First-principles data

Formula  Space group  Theory  Result
SrPtIrO6  P312  DFT-r2SCAN  sizes of spin moments (with spin-orbit coupling, Ir) 0.91 μB; sizes of spin moments (with spin-orbit coupling, O) 0.18 μB
IrUCsO$_6$  Imma, #74  DFT-r2SCAN  sizes of spin moments (with spin-orbit coupling, Ir) 0.32 μB
Ti$_3$FeBi$_5$O$_{15}$  P2$_1$, #4  r2SCAN+U  sizes of spin moments (with spin-orbit coupling, Fe) 3.93 μB
Fe2Pt  C2/m  DFT-r2SCAN  sizes of spin moments (with spin-orbit coupling, Fe) 3.12 μB; sizes of spin moments (with spin-orbit coupling, Pt) 0.39 μB; net spin moment (with spin-orbit coupling) 6.38 μB per formula unit
Zn$_2$Pt$_3$Fe  P4/mmm, #123  DFT-r2SCAN  sizes of spin moments (with spin-orbit coupling, Fe) 3.41 μB; net spin moment (with spin-orbit coupling) 3.87 μB per formula unit
MoBiO$_4$  Pnc2, #30  r2SCAN+U  sizes of spin moments (with spin-orbit coupling, Mo) 0.47 μB
BaPu(PO4)2  C2/m  r2SCAN+U  sizes of spin moments (with spin-orbit coupling, Pu) 3.38 μB; net spin moment (with spin-orbit coupling) 3.85 μB per formula unit
UCaSr$_2$As$_4$  P2/m, #10  r2SCAN+rVV10  sizes of spin moments (with spin-orbit coupling, U) 0.42 μB
SnPaHgI$_6$  P-31c, #163  r2SCAN+rVV10  sizes of spin moments (with spin-orbit coupling, Pa) 0.96 μB
NpY$_2$Rb$_2$Se$_6$  C2/m, #12  r2SCAN+rVV10  sizes of spin moments (with spin-orbit coupling, Np) 2.89 μB
UCuKS$_3$  Cmcm, #63  DFT-r2SCAN  sizes of spin moments (with spin-orbit coupling, U) 1.82 μB; net spin moment (with spin-orbit coupling) 1.89 μB per formula unit
NaPu(CO3)2  Pmc21  r2SCAN+U  sizes of spin moments (with spin-orbit coupling, Pu) 4.37 μB